Simulation summary

Calculations on Al2As4Ga4PSb (C2) with PBEsol yield a volume of 23.2 Å³/atom.
With WC, we obtain for the (10-10) face of stumpflite (PtSb) (7.3 Å slab) (remark: doubtful: it includes the strain energy of another functional's geometry) a surface energy of 0.91 J/m2.